Computed values

Q: What does DFT-PBEsol give for NiPd2Sn in P4/mmm?
A: The volume is 15 Å³/atom.